Crystal, System, Method, Remark, Radial force constant of the shortest F–Si pair [eV/Å²], F–Si stretching force constant for the 2nd to 4th nearest Si atoms [eV/Å²]
3C-silicon carbide, "F_C, charge state +2, 1 unpaired electron", DFT-r2SCAN, "rough, as an atom is too loosely held to be harmonic", 3.1, -1.1